Calculated properties

| Compound | Symmetry | Functional | Principal EFG component Vzz at the Y site [×10²¹ V/m²] | Principal EFG component Vzz at the Pd site [×10²¹ V/m²] | Pd quadrupolar asymmetry parameter ηQ | Magnitude of CQ(Pd) [MHz] | Highest zero-field quadrupole resonance frequency of the Pd nuclei [MHz] | Principal EFG component Vzz at the Au site [×10²¹ V/m²] |
|---|---|---|---|---|---|---|---|---|
| cubic Au1 Pd4 Y1 | F-43m | r2SCAN | 0.00 | -3.53 | 0.00 | 56.4 | 16.9 | 0.00 |